With r2SCAN, we obtain for Ni4Pt5Zn (P4/mmm) an avg. Bader charge (Ni) of 0.44 e, an avg. Bader charge (Pt) of -0.48 e and an avg. Bader charge (Zn) of 0.64 e.
With r2SCAN, we obtain for Ti4Zn5 (I4/mmm, tetragonal) a stiffness coefficient c11 of 194 GPa, a stiffness coefficient c12 of 38.4 GPa, a stiffness coefficient c13 of 97.1 GPa, a stiffness coefficient c33 of 137 GPa, a stiffness coefficient c44 of 89.7 GPa and a stiffness coefficient c66 of 37.2 GPa.